Calculated properties

Q: What does r²SCAN+rVV10 give for LaYSi2Te6 (R3)?
A: The magnetic moment is 0.00 μB/atom.

Q: What does r²SCAN+U give for Fe2F7 (I4/mmm)?
A: The magnetic moment is 0.00 μB/atom.

Q: What does r²SCAN give for LuTiNi2H6 (Amm2)?
A: The magnetic moment is 0.00 μB/atom.

Q: What does r²SCAN give for HfRhAs (Pnma)?
A: The magnetic moment is 0.00 μB/atom.

Task: estimate the r²SCAN result for IrVO4 (Cc).
Answer: magnetic moment 0.00 μB/atom

Q: What does HSEsol give for K2SbCl6 (P-1)?
A: The magnetic moment is 0.00 μB/atom.

Task: estimate the r²SCAN+rVV10 result for InSiSe3 (P-31m).
Answer: magnetic moment 0.00 μB/atom

Q: What does PBE give for TmCoO3 (Pnma) (remark: 4f moments left out)?
A: The magnetic moment is 0.00 μB/atom.

Q: What does r²SCAN+rVV10 give for AgAuS (C2/m)?
A: The magnetic moment is 0.00 μB/atom.

Q: What does PBE give for Fe4Pt3Au (P4/mmm)?
A: The magnetic moment is 1.63 μB/atom.

Task: estimate the r²SCAN+rVV10 result for Cs2TiI2Br4 (I4/mmm).
Answer: magnetic moment 0.00 μB/atom

Q: What does r²SCAN give for Ti3Ni3ZnSi2 (P-62m)?
A: The magnetic moment is 0.00 μB/atom.

Task: estimate the r²SCAN result for CoTiVS4 (P-1).
Answer: magnetic moment 0.00 μB/atom

Q: What does r²SCAN+U give for MnSO4 (Pmn21)?
A: The magnetic moment is 0.00 μB/atom.

Task: estimate the r²SCAN+rVV10 result for K2ZnPo2 (Ibam).
Answer: magnetic moment 0.00 μB/atom

Q: What does r²SCAN give for Ba6NiZn3 (C2/m)?
A: The magnetic moment is 0.05 μB/atom.

Task: estimate the r²SCAN result for AuNbSe2 (P63/mmc).
Answer: magnetic moment 0.00 μB/atom

Task: estimate the PBE result for MgTi2H7 (R-3m).
Answer: magnetic moment 0.00 μB/atom

Task: estimate the PBE result for Ti2AsTe2 (R-3m).
Answer: magnetic moment 0.00 μB/atom

Task: estimate the r²SCAN+rVV10 result for Cu3SeS5 (P2/m).
Answer: magnetic moment 0.00 μB/atom

Task: estimate the r²SCAN+U result for CdI2-type VI2 (P-3m1) (remark: the magnetic order is undecided).
Answer: magnetic moment 1.00 μB/atom

Q: What does r²SCAN give for CaTa2O4 (Pmc21)?
A: The magnetic moment is 0.00 μB/atom.

Q: What does r²SCAN+rVV10 give for CsIn4I5 (R-3m)?
A: The magnetic moment is 0.00 μB/atom.

Q: What does r²SCAN give for La2ZnAs4 (I-4m2)?
A: The magnetic moment is 0.00 μB/atom.

Task: estimate the HSEsol result for AgAl5Se8 (Cm).
Answer: magnetic moment 0.00 μB/atom

Task: estimate the HSE06 result for trirutile Cr2MoO6.
Answer: magnetic moment 0.00 μB/atom

Q: What does r²SCAN+rVV10 give for Ba5In4Te4S7 (Imm2)?
A: The magnetic moment is 0.00 μB/atom.

Task: estimate the r²SCAN result for LaMgAl (Imma).
Answer: magnetic moment 0.00 μB/atom

Q: What does r²SCAN give for BaAg2O2 (I41/amd)?
A: The magnetic moment is 0.00 μB/atom.

Q: What does PBE give for TiVSb (P-3m1)?
A: The magnetic moment is 0.00 μB/atom.

Task: estimate the HSE06+D3 result for KCuF4 (I4/mcm).
Answer: magnetic moment 0.00 μB/atom

Task: estimate the r²SCAN+rVV10 result for VTcI6 (Fdd2).
Answer: magnetic moment 0.00 μB/atom